Calculated properties

Cd2S2Se3Zn3 (Cm) by N12 → calculated band gap 0.9 eV
CuRh5 (P4/mmm) by MGGAC → electronic DOS in a window of about ±0.2 eV centered on the Fermi energy 1.285 states/eV per atom
SbSe2 (C2/m) by rev-vdW-DF2 → direction-averaged hole mass mh (harmonic mean) 0.300 m₀
wurtzite MgSe (P63mc), Ge substituting for Se, 1 in 24 by DSH (remark: doubtful) → calculated largest energy gap near the Fermi level 1.734 eV [measured: undoped MgSe (zincblende, F-43m): band gap = 4.0 eV]